Calculations on Sc₂AuS (Cmcm) with PET-OMat-S (machine-learned potential) yield a formation energy per atom of -1.32 eV per atom.